- NaCl-type barium monotelluride, P = 3 GPa: PBEsol on HSE06 bands + spin-orbit coupling direction-averaged μ_e at room temperature 75.91 cm² V⁻¹ s⁻¹, hole mobility μ_h at room temperature (averaged over directions) 56.58 cm² V⁻¹ s⁻¹